{"formula": "rhombohedral LaAlO3", "sg": "R-3c", "case": "Hf on Al's site next to a vacancy of Al, charge -2, atom: Hf with 6 O at 1.96 to 2.03 Å, part of the defect", "xc": "r2SCAN ΔSCF", "remark": "such values missed their lab check, which had only other elements; the frozen core may make Hf's shifts 10 to 20% too large", "core-level Hf 4f binding-energy shift (relative to Hf on Al's site at charge +1) [eV]": -0.53, "initial-state part of the Hf 4f shift (relative to Hf on Al's site at charge +1) [eV]": -0.51, "final-state (screening) part of the Hf 4f shift (relative to Hf on Al's site at charge +1) [eV]": -0.02}
{"formula": "gaseous AlMe2(SiH3)", "case": "name: dimethyl(silyl)aluminium", "xc": "binary-encounter-Bethe (BEB) theory on G0W0 levels//ωB97X-D3(BJ)", "remark": "this method missed its lab check", "peak total electron-impact ionization cross section [Å²]": 14.9}
{"formula": "Ir adatom on Si-precovered (15.3 per nm²), Si-terminated IrSi(011) (axes b < a < c)", "case": "1.57 nm² cell", "xc": "rev-vdW-DF2", "remark": "the surface itself rearranges; an adsorbed state may be short-lived; the layer is metastable", "shortest bond from adsorbate Ir to surface Si [Å]": 2.33}
{"formula": "bare (110)-oriented In0.5Ga0.5As substrate", "case": "etch step *GaF + HF(g) → *GaF-F + H (on 1 As) (HF splitting its H-F bond; once the site has reacted with 1 HF), 1.46 nm² cell", "xc": "RPBE//r2SCAN+rVV10", "remark": "not checked against measurements; a higher saddle may lie on the way; the alloy is an ordered stand-in", "activation barrier (from the adsorbed state) [eV]": 1.06, "transition-state energy (relative to the separated reactants) [eV]": 0.47, "reverse barrier [eV]": 0.25}
{"formula": "amorphous In-Zn oxide (In:Zn = 1:2)", "case": "O atom (neighbours Zn at 1.95 Å (which has 4 O), Zn at 1.99 Å (4 O), Zn at 2.06 Å (4 O), In at 2.22 Å (4 O); 2.88 Å from the defect) at an O vacancy with one H 3.9 Å away (charge 0; as H on metal; the missing O was bonded to 1 In and 3 Zn; the metals nearest to the vacant site are In at 1.9 Å, Zn at 1.9 Å, In at 2.4 Å, In at 2.6 Å and Zn at 3.2 Å)", "xc": "HSE06 on r2SCAN geometries", "remark": "not checked against measurements; a learned potential made the glass; it may ionize in a larger cell; this form is never the stable one in HSE06", "isotropic ¹⁷O hyperfine coupling [MHz]": -50.8, "principal ¹⁷O hyperfine value (smallest in size) [MHz]": -41.3, "principal ¹⁷O hyperfine value (middle in size) [MHz]": -41.3, "principal ¹⁷O hyperfine value (largest in size) [MHz]": -69.8}
{"formula": "gas-phase oxidative addition of CH4 to Ru(CH2CHCHCH2)(CO)2 to form RuH(CH2CHCHCH2)(CH3)(CO)2", "xc": "ωB97X-D3(BJ)", "Hirshfeld charge on the Ru in the first reactant [e]": 0.31, "C-H distance (reacting bond in the second reactant) [Å]": 1.10, "C-H Mayer bond order (reacting bond in the second reactant)": 1.00, "Hirshfeld charge on the C in the second reactant [e]": -0.17}
{"formula": "HfSSe (S-Hf-Se upward) on ZrS2, AbC CaB stacked heterobilayer", "case": "sites lettered from the bottom, anions in capitals, strained to a common lattice", "xc": "HSE06-D3(BJ) on r2SCAN+rVV10 geometries", "remark": "not checked against measurements; sensitive to the layer spacing, which this method didn't relax", "energy relative to AbC AbC stacking [meV per unit cell]": 115.35}
{"formula": "alpha-alumina", "case": "lanthanum-vacancy pair (La_Al–Vac_O), charge -1, spin 1/2, about C1 symmetry, nucleus: La with 9 O at 2.21 to 3.03 Å, part of the defect and with the most spin", "xc": "r2SCAN on HSE06 geometries", "net spin on the atom (in its Voronoi cell) [electrons]": 0.346}
{"formula": "(001)-oriented BaTiO3/BaSnO3 perovskite superlattice", "case": "2 and 2 cation planes in turn, stress-free, space group Amm2, pseudocubic axes a ≤ b, single domain at 0 K and fixed strain", "xc": "DFT-PBEsol", "remark": "the same calculation in r2SCAN+rVV10 missed its lab check; its symmetry isn't settled", "permittivity between fields of ±1 MV/cm (normal to the layers)": 32.3, "polarization induced by 1 MV/cm (normal to the layers) [μC/cm²]": 2.78, "energy density stored at 1 MV/cm (normal to the layers) [J/cm³]": 1.39}
{"formula": "a free-standing (101) film of 6 cation layers cut from tetragonal (P42/nmc) Hf0.5Zr0.5O2", "case": "indexed on a 3.6 × 3.6 × 5.2 Å cell, Hf and Zr in alternate planes, with 2 H2O taken up on each face, doped with 2 Gd for Hf and 1 O vacancy per 45 Å² cell, dopants in the outermost cation layer at the face with the higher vacuum level before doping", "xc": "r2SCAN+rVV10", "remark": "not checked against measurements; sensitive to the arrangement of H; the k-mesh can miss a band edge; 4f levels left out", "ionisation energy (face with the higher vacuum level before doping) [eV]": 5.55, "ionisation energy (face with the lower vacuum level before doping) [eV]": 6.90, "electron affinity (face with the higher vacuum level before doping) [eV]": 0.94, "electron affinity (face with the lower vacuum level before doping) [eV]": 2.29, "calculated band gap (counting any surface states) [eV]": 4.61}
{"formula": "zb-ZnO:Na,In with Na on 8.33% and In on 8.33% of cation sites", "case": "stress-free, one quasi-random Zn40Na4In4O48 cell", "xc": "DFT-r2SCAN", "remark": "not checked against measurements", "lattice constant a [Å]": 4.622}
{"formula": "(101)-oriented alpha-cristobalite SiO2 with 4.9 Q3 Si-OH surface sites per nm²", "case": "band of the Si-O stretch of OH bonded to Si (mixed with the motion of the slab's own bonds; the higher in wavenumber of 2 such; 2 modes per cell) at the reacting site after the step O-H* + HfCl4 → O-HfCl3* + HCl, 1.6 nm² cell", "xc": "r2SCAN+rVV10", "remark": "such values missed their lab check in r2SCAN+rVV10; the product may have lower forms", "harmonic wavenumber (intensity-weighted mean) [cm-1]": 983, "harmonic wavenumber with D in place of H [cm-1]": 959}
{"formula": "antipolar Pbca-HfO2 with 6.25% of the host cations replaced by yttrium and 6.25% by niobium", "case": "clamped to the polar phase's (001) plane at +2% biaxial strain, in its own lowest orientation, one quasi-random Hf28Y2Nb2O64 cell", "xc": "r2SCAN+rVV10", "effective coordination number of O": 3.4, "mean bond length of O [Å]": 2.144}
{"formula": "β-gallium oxide", "case": "sulfur substitutional on oxygen, charge +3, spin 1/2, on the O site with 3 Ga at a mean 1.91 Å, about C1 symmetry, nucleus: O with 3 Ga at 1.85 to 1.97 Å, 2.82 Å from the atom with the most spin", "xc": "PBEsol on HSE06 geometries", "remark": "this charge is never the stable one", "isotropic ¹⁷O hyperfine coupling a [MHz]": -9.29, "axial ¹⁷O hyperfine coupling b (A∥ = a + 2b) [MHz]": -9.85, "quadrupole coupling eQVzz/h of ¹⁷O [MHz]": 5.78, "net spin on the atom (in its Voronoi cell) [electrons]": 0.062}
{"formula": "indium zinc oxide (amorphous, 1 In per 3 Zn)", "case": "O atom (bonded to 3 Zn; to 4 Zn without the defect; 2.60 Å from the defect) at interstitial H (charge +1; as a hydroxyl; nearest metals Zn at 2.3 Å, Zn at 2.4 Å, Zn at 2.5 Å, Zn at 2.8 Å and In at 3.3 Å)", "xc": "HSE06 on r2SCAN geometries", "remark": "such values missed their lab check; a learned potential made the glass; includes a lasting rearrangement of the glass", "quadrupole coupling C_Q of ¹⁷O [MHz]": 5.25}
{"formula": "HZO (HfZrO4)", "sg": "Pc, No. 7", "case": "aluminum-yttrium pair (Al_Zr–Y_Zr), polar orthorhombic phase, Hf and Zr in alternate (001) planes, charge -1, spin 1/2, about C1 symmetry, nucleus: Hf with 7 O at 2.03 to 2.30 Å, 2.3 Å from the atom with the most spin", "xc": "PBEsol on HSE06 geometries", "remark": "this charge is never the stable one; the isotropic part lacks core polarization", "isotropic ¹⁷⁷Hf hyperfine coupling a [MHz]": -7.98, "axial ¹⁷⁷Hf hyperfine coupling b (A∥ = a + 2b) [MHz]": -0.15}
{"formula": "parallel bilayer of CdI2-type ZnBr2 on GaSe in AbbA BcA stacking", "case": "sites lettered from the bottom, anions in capitals, strained to a common lattice", "xc": "rev-vdW-DF2", "remark": "not checked against measurements", "electrostatic potential step (vacuum above minus below) [mV]": 63.8, "interlayer shear mode of rigid layers [cm-1]": 13.1, "interlayer breathing mode of rigid layers [cm-1]": 26.8}
{"formula": "wurtzite GaN", "sg": "P63mc", "case": "O on N's site next to a vacancy of N, charge +1, spin 1/2, about Cs symmetry, nucleus: N with 4 Ga at 1.94 to 1.95 Å, 3.73 Å from the atom with the most spin, mean of 2 alike", "xc": "r2SCAN on HSE06 geometries", "quadrupole coupling eQVzz/h of ¹⁴N [MHz]": 0.39, "net spin on the atom (in its Voronoi cell) [electrons]": 0.033}
{"formula": "rutile TiO2", "sg": "P42/mnm", "case": "W on Ti's site, net spin 0 μB at charge +2 and 1 μB at charge +1", "xc": "HISS", "remark": "depends on the cell's size; this method missed its lab check", "transition level above valence band (+2/+1) [eV]": 3.39, "transition level below conduction band (+2/+1) [eV]": 0.77}
{"formula": "the reaction CH3OH* → CH3* + OH* on Ru(10-15) precovered with 1.8 (Cp) per nm²", "case": "1.69 nm² cell", "xc": "RPBE//rev-vdW-DF2", "activation barrier from the adsorbed reactant [eV]": 1.60, "reverse activation barrier from the separately adsorbed products [eV]": 2.89, "energy of the transition state relative to the gas-phase reactant [eV]": 1.45}
{"formula": "pristine Co(0001)", "case": "N atom (bonded to N, and to 3 Co of the surface) of intact adsorbed N2O, coverage 1.19 per nm²", "xc": "PBEsol ΔSCF on r2SCAN+rVV10 geometries", "remark": "at best metastable, as a reacted form is lower", "core-level N 1s binding energy (from the Fermi level, calibrated to one measured line) [eV]": 398.05}
{"formula": "amorphous In-Ga oxide (In:Ga = 1:2)", "case": "O atom (bonded to 1 In and 2 Ga; 2.53 Å from the defect) at an O vacancy (charge +2; the missing O was bonded to 1 In and 2 Ga; nearest metals Ga at 2.0 Å, Ga at 2.3 Å, In at 2.5 Å, Ga at 2.9 Å and Ga at 3.1 Å)", "xc": "LAK on r2SCAN geometries", "remark": "such values missed their lab check; a learned potential made the glass", "quadrupole coupling C_Q of ¹⁷O [MHz]": 4.08}
{"formula": "decomposition of adsorbed HfF2 to adsorbed HfF and adsorbed F on silicon-terminated HfSi(210) (indexed with b < c < a)", "xc": "RPBE//rev-vdW-DF2", "remark": "this method puts whole depositions too far uphill", "reaction energy (each species adsorbed separately) [eV]": 0.63}
{"formula": "(0001)-oriented β-Si3N4 covered by OH and NH species at respective areal densities of 6.0 and 6.0 per nm²", "case": "etch step (*N)2(*NH)SiF + HF(g) + NH3(g) → (*N)(*NH)SiF2 + *NH + NH3(g) (HF breaking the Si-N back bond (to *N), with NH3 as the proton's relay), 1.50 nm² cell", "xc": "HSE06-D3(BJ)//r2SCAN+rVV10 with a ωB97M-V cluster correction", "remark": "not checked against measurements; a proton is already shared or passed in the adsorbed state; the surface is metastable, as it has a lower form", "co-adsorption energy of both molecules before reaction (negative if bound) [eV]": -1.26}